Simulation summary

Calculations on IrTc3Hf2 (#194) with r2SCAN, from the optical spectrum yield a Drude plasma frequency of 4.17 eV. Calculations on ThIBr (#194) with r2SCAN, from the optical spectrum yield a Drude plasma frequency of 2.27 eV. Calculations on Zn3Mg2Li (#194) with r2SCAN, from the optical spectrum yield a Drude plasma frequency of 6.44 eV. With PBEsol, from the optical spectrum, we obtain for Cu4Na3S4 (#10) (wavelength: 633, thickness: 10) a Drude plasma frequency of 2.20 eV.